DFT results

Task: estimate the rev-vdW-DF2//r2SCAN+rVV10 result for the reaction Mo(CO)6 → Mo(CO)5* + CO* at a full inhibitor layer of methanethiol (bound by MeSH → CH3S* + ½ H2; 7.8 per nm²), less one molecule per cell, on bare Mo(110) (1.54 nm² cell) (remark: not checked against measurements; other bonds change too; the inhibitors move aside, over an unknown barrier).
Answer: ΔEr for forming the adsorbed products from the non-interacting reactants -0.13 eV

Q: What does optB88-vdW//rev-vdW-DF2 give for *HCOOH → *COOH + *H on CO*-precovered Ru(0001), 9.8 CO* nm⁻² (1.02 nm² cell) (remark: not checked against measurements)?
A: The ΔEr (each adsorbed species calculated separately) is 0.09 eV.

Task: estimate the rev-vdW-DF2//r2SCAN+rVV10 result for the reaction C4H10O3P* + H* → C4H10 + HO3P* at a full inhibitor layer of butylphosphonic acid (bound by BuPO3H2 + OH* → PC4H10O3* + H2O; 3.4 per nm²) on amorphous SiO2 with 4.1 OH per nm² (1.45 nm² cell) (remark: r2SCAN+rVV10 missed its lab check on layers' densities and losses; one patch of a glass that a learned potential made; other bonds change too; the slab has a lower form).
Answer: ΔEr (products adsorbed on the surface) 2.34 eV, energy change of reaction, with the gaseous product released from the surface 2.79 eV and energy cost of desorbing the volatile by-product 0.45 eV